Simulation summary

α-cristobalite SiO2(101) slab with 4.9 Si-bound CH3 per nm² of surface, surface Si atom (bonded to 3 O, and to F of the adsorbate; 2.3 Å below the adsorbate-free surface's top heavy atom) beside reacted NF3 (split into CH3F2N (with CH3 from the slab, with no bond to the surface) and F (on Si)), at a coverage of 0.61/nm² by r2SCAN+rVV10 (remark: other products may be lower) -> silicon–oxygen bond length 1.60 Å, length of the Si-F bond to the adsorbed species 1.59 Å